compound  case  theory  remark  pre-reaction coadsorption energy of the two molecules (negative values indicate binding) [eV]  E(separated products) − E(separated reactants) [eV]  energy of the adsorbed products relative to the separated reactants [eV]  desorption energy E_des of both gas-phase products [eV]
α-cristobalite SiO2(101) with 4.9 Cl per nm²  etch step (*O)3SiCl + HF(g) + HF(g) → (*O)3SiF + HCl(g) + HF(g) (HF replacing Cl, with a second HF as the proton's relay), 1.63 nm² cell  r2SCAN+rVV10  not checked against measurements  -0.67  -0.55  -1.08  0.53